Calculated properties

According to ωB97M-V without VV10//ωB97X-D3(BJ), gaseous ZnMe(nPr) (name: methyl(propyl)zinc) has a dipole moment of 0.26 D.